Computed values

compound  symmetry  case  method  result
K4InTaCl12  R-3m  -3% biaxial strain in the (0001) plane  PET-OMAD-S+D3(BJ) (machine-learned potential)  mean atomic volume 24.7 Å3/atom
In$_{2}$SeS  R3m, #160  -  HSE06@PBE  computed smallest direct gap 0.967 eV
Ni$_{2}$Nb$_{8}$SiSb  P422, #89  -  r2SCAN  mean atomic volume 16.8 Å3/atom
double perovskite MoFeBa$_{2}$O$_{6}$  -  -  RPBE  formation energy -2.11 eV/atom